First-principles data

AlN (aluminium nitride), Si–vacancy defect pair (SiAl–VAl), charge 0, spin 1, about C1 symmetry, nucleus: N with 3 Al at 1.87 to 1.89 Å, with the most spin; r2SCAN on HSE06 geometries (remark: in a test radical the isotropic part was over 25% off the all-electron value); a$_{iso}$(¹⁴N): 24.9 MHz; nitrogen-14 anisotropic hyperfine parameter (A∥ − a)/2: 17.5 MHz
cubic boron nitride, O–vacancy defect pair (ON–VB), charge 0, spin 1, about C3v symmetry, nucleus: N with 4 B at 1.56 to 1.58 Å, 2.46 Å from the atom with the most spin, mean of 3 alike; DD-PBE0 on HSE06 geometries; a$_{iso}$(¹⁴N): 2.82 MHz; nitrogen-14 anisotropic hyperfine parameter (A∥ − a)/2: 1.05 MHz; ¹⁴N nuclear quadrupole coupling constant: 0.10 MHz; integrated spin magnetization in the atom's Voronoi volume: 0.032 electrons
GaN (gallium mononitride), Li–Sc defect pair (LiGa–ScGa), charge -1, spin 1/2, about C1 symmetry, nucleus: N with 4 Ga at 1.95 to 1.96 Å, 2.99 Å from the atom with the most spin; r2SCAN on HSE06 geometries (remark: in a test radical the isotropic part was over 25% off the all-electron value); a$_{iso}$(¹⁴N): 4.79 MHz; nitrogen-14 anisotropic hyperfine parameter (A∥ − a)/2: 2.84 MHz